Simulation summary

Compound, System, Functional, Remark, Barrier height measured from the adsorbed state [eV], Energy of the transition state relative to the isolated reactants [eV], Energy barrier for the back reaction [eV], Overall barrier (largest rise from any state to a later one) [eV]
"2×1-reconstructed Si0.5Ge0.5(100) surface, one Cl per dimer atom", "etch step Cl2(g) → Cl (held as an anion, near the surface but with no covalent bond to it) + Cl (on the site's own Si and its neighbour Ge), with the surface's Si-Ge parted (the first reaction of Cl2 near the Si-Si back bond of (*Ge)(*GeCl)(*Si)SiCl), cell area 1.22 nm²", r2SCAN+rVV10, this method missed its lab check on barriers; another bond may react more easily; one random arrangement of the alloy, 0.53, 0.33, 0.62, 0.53